Calculated properties

MgZn7Se8 (magnesium zinc selenide) [#216], N_Se, Wyckoff site 16e at 0.13, 0.13, 0.13, growth conditions giving the lowest defect formation energy / r2SCAN with HSE06 band edges (remark: further charges may be stable) / formation energy E_f of the defect with charge +1 for a Fermi level at the top of the valence band 2.94 eV / formation energy E_f of the defect with charge 0 for a Fermi level at the top of the valence band 2.61 eV / formation energy E_f of the defect with charge -1 for a Fermi level at the top of the valence band 2.77 eV
Al2Ge2O7 [#15], Dy_Al, at the chemical potential limit most favorable to the defect / r2SCAN with HSE06 band edges (remark: further charges may be stable) / formation energy E_f of the defect with charge 0 for a Fermi level at the top of the valence band 1.95 eV
BaMgTe2 (barium magnesium telluride) [#62], F_Te, 4c site at fractional coordinates (0.13, 0.25, 0.75), growth optimized for forming this defect / r2SCAN+rVV10 with HSE06 band edges (remark: further charges may be stable) / formation energy E_f of the defect with charge +1 for a Fermi level at the top of the valence band -0.45 eV / formation energy E_f of the defect with charge -1 for a Fermi level at the top of the valence band 3.35 eV
15R-zinc sulfide, V_S, 3a site (0, 0, 0.58), most favorable growth conditions for the defect / r2SCAN with HSE06 band edges / formation energy E_f of the defect with charge +2 for a Fermi level at the top of the valence band -1.12 eV / formation energy E_f of the defect with charge +1 for a Fermi level at the top of the valence band 0.88 eV / formation energy E_f of the defect with charge 0 for a Fermi level at the top of the valence band 2.04 eV / formation energy E_f of the defect with charge -1 for a Fermi level at the top of the valence band 5.01 eV / formation energy E_f of the defect with charge -2 for a Fermi level at the top of the valence band 7.98 eV